Q: What does r2SCAN+rVV10 give for Y2TaS5 (space group P-3) (remark: the magnetic order is undecided)?
A: The net magnetization is 0.01 μB/atom.

Task: estimate the r2SCAN result for MnFe (space group P4/mmm, #123).
Answer: net magnetization 1.25 μB/atom

Task: estimate the r2SCAN result for CsBiBr2 (space group P4/mmm, #123).
Answer: net magnetization 0.00 μB/atom

Q: What does r2SCAN give for Cu12Fe17RuO40 (space group P-1, #2)?
A: The net magnetization is 0.00 μB/atom.

Q: What does r2SCAN give for V2P (space group P-62m, #189)?
A: The net magnetization is 0.00 μB/atom.

Q: What does r2SCAN+rVV10 give for Mo5O14F2 (space group Cm, #8)?
A: The net magnetization is 0.00 μB/atom.

Q: What does PBEsol give for IrBe3 (space group Pmmn, #59)?
A: The net magnetization is 0.00 μB/atom.

Task: estimate the r2SCAN result for Li8LuScTi4Te13 (space group P3m1) (remark: the magnetic order is undecided).
Answer: net magnetization 0.15 μB/atom

Task: estimate the r2SCAN result for Ge2ON2 (space group C2/m, #12).
Answer: net magnetization 0.00 μB/atom

Task: estimate the r2SCAN+rVV10 result for Th5AuSiAs3 (space group Imm2, #44).
Answer: net magnetization 0.00 μB/atom

Q: What does r2SCAN give for Ga5Ge2Bi (space group Pm, #6)?
A: The net magnetization is 0.00 μB/atom.

Task: estimate the r2SCAN result for Li4AgNiO3 (space group P4/mmm) (remark: the magnetic order is undecided).
Answer: net magnetization 0.00 μB/atom